amorphous Tb0.8Si0.2O1.6 on GaN was studied in r2SCAN with hybrid band edges (remark: a learned potential made the glass; 4f levels left out), where its VBM of GaN relative to Tb0.8Si0.2O1.6 equals 0.971 eV.
Within r2SCAN with HSE06 band edges, largely disordered Ca3Sc on amorphous Al2O3 with 4.5 O/nm² between them (remark: a learned potential made the glass; doubtful) is found to have a p-type barrier height of 5.197 eV.